Simulation summary

transition-state theory on rev-vdW-DF2//r2SCAN+rVV10 run on pristine Ru(0001), reaction Ru(tmm)(CO)3 → C7H5O3Ru* + H* (by C-H scission; Ru(tmm)(CO)3 = tricarbonyl(trimethylenemethane)ruthenium) at a full inhibitor layer of CF3COOH (bound by CF3COOH → C2O2F3* + ½ H2; 6.3 per nm²), 10 Pa gas pressure, 1.57 nm² cell (remark: not checked against measurements; a surface atom is drawn up, over an unknown barrier; from a constrained structure, not a true saddle; the inhibitors move aside, over an unknown barrier; with estimated vibrations) finished: log10(k/s⁻¹) from the adsorbed state at 250 °C = -57.2
RPBE//rev-vdW-DF2 run on the reaction SiI3OCH(CH3)2* → SiI2OCH(CH3)2* + I* on Si-terminated C54-TiSi2(111) (remark: not checked against measurements) finished: surface reaction energy ΔE, each adsorbate in its own cell = -0.88 eV
ωB97X-D3(BJ) run on gaseous HfCp(NH2)3⁺, doublet, cation of: triamido(cyclopentadienyl)hafnium finished: Hirshfeld spin population per amido ligand (lowest value) = 0.01, highest amido-group spin population (Hirshfeld) = 0.51
HSE06+rVV10 on r2SCAN+rVV10 geometries run on one Mo atom on free-standing monolayer 1H-MoS2 with a vacancy of one Mo and all its six S neighbours (remark: the same calculation in r2SCAN+rVV10 missed its lab check; the empty opening is metastable) finished: E_sheet + E_free atom − E_sheet+atom at the most stable site = 5.98 eV, ETS (through-sheet penetration, free atom = 0) = -5.67 eV, energy at the global minimum site vs. adatom on the pristine sheet = -4.77 eV, ΔETS for passing through the sheet (ref. adatom on pristine sheet) = -4.46 eV
HSE06 run on quartz (SiO2) (P3221), nitrogen-fluorine pair (N(O)–F(i)), lowest-energy structure taken separately for each charge (remark: not checked against measurements) finished: algebraically smallest eigenvalue of Pij, the elastic dipole tensor, in the 0 charge state (positive if the crystal expands) = -0.1 eV, intermediate eigenvalue of the elastic dipole tensor in charge state 0 (positive for lattice expansion) = 2.6 eV, P1 in the 0 charge state (elastic dipole principal values ordered P1 ≥ P2 ≥ P3, positive for dilatation of the crystal) = 4.6 eV
ωB97M-V/C-PCM//B3LYP-D4 run on aqueous cleavage of the Si-O bond of Si(OH)2-O in the ring Si(OH)2O(Si(OH)2O) (a cluster model of strained SiO2) by H3PO4, associative attack at 1 molar etchant, with 3 more water molecules included explicitly (remark: this method missed its lab check; in ωB97M-V/SMD it lies below a neighboring minimum, so is no barrier from that side; a structure keeps a stray imaginary mode) finished: Gibbs free energy of the first transition state (Si-O bond formation) relative to the separated reactants at 25 °C = 8.7 kJ mol⁻¹
HSE06 ΔSCF on r2SCAN geometries run on InGaZnO4 in a low-density amorphous state at 5.24 g/cm³, Zn atom (neighbours O at 1.84, 1.86 and 1.87 Å; nearest metal Ga at 3.04 Å; 2.29 Å from the defect) at an O vacancy (charge +2; the missing O was bonded to 1 In and 3 Zn; nearest metals In at 2.2 Å, Zn at 2.3 Å, Zn at 2.4 Å, Zn at 2.5 Å and Ga at 3.6 Å) (remark: not checked against measurements; a learned potential made the glass; includes a lasting rearrangement of the glass; without the cell's charged background, about 0.2 eV higher per unit of positive charge) finished: Zn 2p chemical shift in binding energy, referenced to the average of all Zn sites in the defect-free film = 0.42 eV
r²SCAN run on amorphous In-Zn-O with In:Zn = 1:2, O atom (bonded to 1 In and 3 Zn; 3.29 Å from the defect) at interstitial H (charge -1; as a hydroxyl; nearest metals Zn at 2.5 Å, Zn at 2.5 Å, In at 2.5 Å, Zn at 2.6 Å and Zn at 2.8 Å) (remark: such values missed their lab check; a learned potential made the glass; metals trap two of the electrons, and in HSE06 such forms are almost never as stable as charge +1) finished: NQCC C_Q for ¹⁷O = 1.85 MHz, ηQ = 0.28
scalar-relativistic r2SCAN run on pair of neutral Na and Ir atoms in vacuum, lowest-energy state found, classical scattering from the repulsive branch, as a function of c.m. collision energy (remark: not checked against measurements) finished: transport cross section at 100 eV = 3.59 Å², transport cross section at 300 eV = 2.19 Å², transport cross section at 1000 eV = 1.13 Å², transport cross section at 3000 eV = 0.567 Å²
r2SCAN+rVV10 run on amorphous organosilicate dielectric (SiCOH) averaging 0.33 methyl groups per silicon atom (simulated as Si30C10O55H30), one H2 molecule, guest stationary in the most stable position of one cell, its centre 2.37 Å from the nearest atom of the empty glass, nearest guest–host pair H–H at 2.55 Å (remark: the glass is a bond-switching model) finished: total Bader charge of the molecule = 0.00 e, molecular bond length = 0.746 angstrom, largest shift in position of a host atom = 0.17 angstrom, glass-network distortion energy ΔE_dist = 0.01 eV
HSE06 on r2SCAN geometries run on BeO (P63mc), glide on (10-10) with slip vector 1/3[-12-10], interplanar spacing 1.55 Å at the slip plane (remark: not checked against measurements) finished: unstable stacking fault energy γ_usf with in-plane relaxation also allowed = 2447 mJ/m²
r2SCAN+rVV10 run on amorphous HfSiO4, reaction Si-O + H2 → Si-H + H-O of one molecule with one Si-O bond, at one 1.61 Å bond picked as typical, with the attacked Si bonded to 4 O, and the leaving O to 2 Si at an angle of 136° to the bond (remark: a learned potential made the glass; the attacked bond doesn't fully break) finished: theoretical zone-centre energy gap of the cell at the product geometry = 4.56 eV
scalar-relativistic r2SCAN run on an isolated pair of neutral Ga and Y atoms, lowest electronic state found, spin-unrestricted finished: ⟨S²⟩ value at R = 1.3 Å = 0.00, ⟨S²⟩ value at R = 1.4 Å = 0.00, ⟨S²⟩ value at R = 1.5 Å = 0.00, ⟨S²⟩ value at R = 1.6 Å = 0.00, ⟨S²⟩ value at R = 1.8 Å = 0.00, ⟨S²⟩ value at R = 2 Å = 2.02
HSE06 on r2SCAN geometries run on amorphous In-Zn-O with In:Zn = 1:3, O atom (bonded to 2 In and 2 Zn; 2.70 Å from the defect) at an O vacancy holding two H (charge 0; as two H on metals; the missing O was bonded to 1 In and 3 Zn; nearest metals Zn at 2.1 Å, Zn at 2.1 Å, Zn at 2.3 Å, In at 2.3 Å and Zn at 3.2 Å) (remark: such values missed their lab check; a learned potential made the glass) finished: NQCC C_Q for ¹⁷O = 3.94 MHz
LAK on r2SCAN geometries run on amorphous In2O3 (a-In2O3), O atom (bonded to 4 In; 3.41 Å from the defect) at interstitial H (charge -1; as a hydroxyl; nearest metals In at 2.6 Å, In at 2.7 Å, In at 2.7 Å, In at 3.2 Å and In at 3.2 Å) (remark: such values missed their lab check; a learned potential made the glass; it may ionize in a larger cell; metals trap two of the electrons, and in HSE06 such forms are almost never as stable as charge +1; includes a lasting rearrangement of the glass; the sign means little, as η is near 1) finished: NQCC C_Q for ¹⁷O = -1.72 MHz
r²SCAN run on amorphous indium gallium zinc oxide with an atomic ratio of In:Ga:Zn = 3:1:2, In atom (bonded to 5 O; 3.83 Å from the defect) at interstitial H (charge +1; as a hydroxyl; nearest metals Zn at 2.5 Å, In at 2.5 Å, Zn at 2.7 Å, In at 2.8 Å and Ga at 3.5 Å) (remark: such values missed their lab check, which had only other elements; a learned potential made the glass; includes a lasting rearrangement of the glass) finished: QCC C_Q for In-115 = -151 MHz, ηQ = 0.71
r²SCAN run on CoSi2 (Fm-3m), C1 (fluorite) structure, pulled along [100] with a hydrostatic tensile preload held at 2 GPa, other stresses relaxed, stress and strain net of the preload (remark: run without spin, though a magnetic state lies lower at the highest stress; past the first instability in r2SCAN) finished: minimum phonon frequency over q-points commensurate with a small supercell at a tensile strain of 15% (excluding acoustic modes at Γ, imaginary given as negative) = -0.83 THz, minimum phonon frequency over q-points commensurate with a small supercell at a tensile strain of 17.5% (excluding acoustic modes at Γ, imaginary given as negative) = -1.45 THz, minimum phonon frequency over q-points commensurate with a small supercell at a tensile strain of 20% (excluding acoustic modes at Γ, imaginary given as negative) = -1.73 THz, minimum phonon frequency over q-points commensurate with a small supercell at a tensile strain of 30% (excluding acoustic modes at Γ, imaginary given as negative) = -2.00 THz, minimum phonon frequency over q-points commensurate with a small supercell at a tensile strain of 47.5% (excluding acoustic modes at Γ, imaginary given as negative) = -5.66 THz
optB88-vdW//rev-vdW-DF2 run on reaction (Cp)* → cyclo[CCHCHCHCH]* + H* on Si-terminated TiSi(210) (axes b < c < a) (remark: not checked against measurements) finished: surface reaction energy ΔE, each adsorbate in its own cell = 0.05 eV
ωB97M-V//ωB97X-D3(BJ) run on gaseous Rh(EtCp)(C2H4)2, name: (ethylcyclopentadienyl)bis(ethylene)rhodium (remark: the ion is at best metastable) finished: Rh(4d) character of the attached electron's orbital at the anion's equilibrium geometry = 47 %, C(2p) character of the attached electron's orbital at the anion's equilibrium geometry = 46 %, root-mean-square radius of the excess electron's orbital at the optimized anion geometry = 2.1 angstrom
HSE06 (partly with r2SCAN force constants) + T-matrix and Boltzmann transport run on wurtzite GaN (P63mc), In on Ga's site, neutral, 1e20 defects/cm³, averaged over directions (remark: the same calculation in r2SCAN missed its lab check) finished: κ_lat(200 K) = 227 W/m·K, κ_lat(400 K) = 115 W/m·K, κ_lat(600 K) = 79.2 W/m·K
r2SCAN+rVV10 run on zinc-blende InP (F-43m), phosphorus-site fluorine finished: nearest-neighbour F–In distance, charge state 0 = 2.23 angstrom, fluorine displacement from the lattice site in the 0 charge state = 1.06 angstrom
GGA-PBEsol run on Ga/F co-doped Hf0.5Zr0.5O2 (antipolar o-phase, Pbca, 3.12% Ga on cation sites, 1.56% F on anion sites), relaxed lattice parameters and positions (zero stress), one Zr16Hf15GaO63F SQS, no configurational averaging (remark: not checked against measurements) finished: theoretical band-gap energy (counting any defect levels) = 3.87 eV
ωB97M-V//r2SCAN+rVV10 run on adsorbate-free GaN(10-10) at an in-plane lattice strain of +3.0%, neutral Al atom on Ga's site, cell cross-section 1.40 nm² parallel to the surface (remark: r2SCAN+rVV10 missed its lab check) finished: ΔE_seg from layer 6 to the surface layer, negative when the atom prefers the surface layer = 0.31 eV, segregation energy, 6th atomic layer → 2nd atomic layer (negative = favourable) = -0.10 eV, 6th-to-3rd-layer segregation energy, negative when segregation is favoured = 0.05 eV, segregation energy to the 4th atomic layer from the 6th (negative = energetically favored) = 0.00 eV
rev-vdW-DF2 run on surface dissociation step CH3CCCCH3* + * → CH3CCCCH2* + H* on Al/Rh-terminated RhAl(110) (remark: not checked against measurements) finished: surface reaction energy ΔE, each adsorbate in its own cell = -0.05 eV